{"compound": "VMoSn3Te10", "space_group": "Cm", "method": "DFT-PBEsol", "remark": "doubtful: the cell and its end members may not have kept one structure", "ΔE_mix vs. C2/m V2Sn3Te10 and C2/m Mo2Sn3Te10 [meV per atom]": -0.321}